When WPd<sub>6</sub>Al in No. 123 is calculated with r2SCAN, the Re ε<sub>r</sub> at 633 nm wavelength is 7.6 and the imaginary permittivity ε″ at 633 nm is 38.
When Zr4Ti3 in P63/m is calculated with r2SCAN, the absorptive part of the interband relative permittivity at 3 eV is 15 and the absorptive part of the interband relative permittivity at 5 eV is 7.6.
We ran r2SCAN on NbMoIr<sub>2</sub> in No. 123 and found that its density of states at the Fermi energy is 0.73 per eV per atom.
We ran r²SCAN+U on MnCr<sub>2</sub>VO<sub>6</sub> in No. 1 and found that its bulk modulus B is 205 GPa.
When TlV<sub>3</sub>S<sub>5</sub> in No. 12 is calculated with r2SCAN, the V/N is 19.2 Å³/atom.
When Cu<sub>3</sub>PSe<sub>3</sub>S in No. 8 is calculated with r²SCAN shifted to the HSE06 gap, the RI (long-wavelength limit) is 3.23, the ε<sub>∞</sub> is 10.4, the refractive index at 589 nm is 3.62, the zero-frequency electronic birefringence Δn(0) is 0.122, the optical anisotropy Δn (589 nm) is 0.673 and the energy at which direct absorption first reaches 1 per micrometre is 1.32 eV.
We ran r2SCAN on Sc2AsP in P4/mmm and found that its average QTAIM atomic volume of Sc is 10.8 Å^3, its average QTAIM atomic volume of As is 28.9 Å^3 and its average QTAIM atomic volume of P is 28.2 Å^3.
We ran r²SCAN+U+rVV10 on CsCu2PtCl8 in R-3 and found that its abs(m<sub>spin</sub>) on Cu (SOC) is 0.31 μ_B and its net spin moment with SOC is 1.00 μB per formula unit.
When the 99Ru Mössbauer parameters of Ru<sub>2</sub>ZnSi in No. 63 is calculated with r2SCAN, the Ru isomer shift relative to Ru metal is -0.47 mm/s, the Ru quadrupole coupling constant is -0.17 mm/s, the ruthenium electric field gradient (V<sub>zz</sub>) is -2.17 ×10²¹ V/m² and the η<sub>Q</sub>(Ru) is 0.44.
When Sr<sub>2</sub>AlGe<sub>3</sub> in No. 69 is calculated with r2SCAN, the wavelength of the reflectance dip is 580 nm and the reflectivity at the bottom of the spectral dip is 40 %.
When MnAu<sub>3</sub> in No. 123 is calculated with r2SCAN, the density of states at the Fermi energy is 0.33 per eV per atom.
We ran r2SCAN on Nb8Co2RhSb4 in I-42m and found that its number of electrons in occupied 4d states per Nb atom is 4.4, its occupied Nb 4d band center relative to the Fermi level is -2.27 eV, its number of electrons in occupied 3d states per Co atom is 7.7, its occupied Co 3d band center relative to the Fermi level is -2.44 eV, its number of electrons in occupied 4d states per Rh atom is 8.5 and its occupied Rh 4d band center relative to the Fermi level is -2.56 eV.
We ran r2SCAN on SrCu<sub>2</sub>Al<sub>9</sub> in No. 141 and found that its absorptive part of the interband relative permittivity at 3 eV is 14 and its absorptive part of the interband relative permittivity at 5 eV is 4.3.
When Sr<sub>2</sub>LaFe<sub>2</sub>O<sub>7</sub> in No. 139 is calculated with r²SCAN+U, the elastic stiffness C11 is 254 GPa, the elastic stiffness C12 is 90.3 GPa, the elastic stiffness C13 is 104 GPa, the elastic stiffness C33 is 254 GPa, the elastic stiffness C44 is 81.7 GPa and the elastic stiffness C66 is 90.8 GPa.
When PbPt(PO<sub>4</sub>)<sub>2</sub> in No. 12 is calculated with r2SCAN, the Bader partial charge averaged over Pb sites is 1.60 e, the Bader partial charge averaged over Pt sites is 1.83 e, the Bader partial charge averaged over P sites is 3.86 e and the Bader partial charge averaged over O sites is -1.39 e.
When IrPdSb<sub>4</sub> in No. 14 is calculated with r2SCAN, the optical absorption per unit volume of a small spherical particle in water between 400 and 700 nm is 11 μm²/μm³ and the optical absorption per unit volume of a small spherical particle in water between 700 and 1350 nm is 4.0 μm²/μm³.